We ran LDA on CaCuPtSi2 in I-4m2 and found that its density of states within about 0.2 eV of the Fermi level is 0.452 states/eV per atom.
When TiPtS2Se2 in P-3m1 (at 6 GPa) is calculated with GFN1-xTB (tight binding) (remark: doubtful: it relaxed to a cell whose proportions differ from the given one's by over 8%; without LO-TO splitting), the highest zone-center phonon is 328 cm⁻¹.
When Ba4As2ClBr in P2/m is calculated with r²SCAN (remark: doubtful), the electron effective mass is 0.47 electron masses.
When TiGe2 in Fddd (on the lattice of TiSi2) is calculated with LDA (VWN), the density of states within about 0.2 eV of the Fermi level is 0.341 states/eV per atom.